Computed values

r2SCAN gives monoclinic ZnBeS2 (space group Cm) (remark: signs depend on the cell's orientation) a piezoelectric matrix element d31 (strain-charge form) of -0.1 pC/N, a piezoelectric matrix element d32 (strain-charge form) of 0.0 pC/N, a piezoelectric matrix element d33 (strain-charge form) of 0.0 pC/N and a piezoelectric matrix element d35 (strain-charge form) of -0.1 pC/N. r2SCAN predicts that hexagonal MoN2 (space group P-6m2) (remark: signs depend on the cell's orientation) has a piezoelectric matrix element d22 (strain-charge form) of -2.5 pC/N. r2SCAN predicts that monoclinic AlPO4 (space group P21) (remark: signs depend on the cell's orientation) has a piezoelectric matrix element d34 (strain-charge form) of 4.4 pC/N and a piezoelectric matrix element d36 (strain-charge form) of 5.8 pC/N. r2SCAN+rVV10 and r2SCAN predicts that cubic ordered Cd0.875Zn0.125Te (space group F-43m) (remark: signs depend on the cell's orientation) has a piezoelectric matrix element d14 (strain-charge form) of -3.6 pC/N.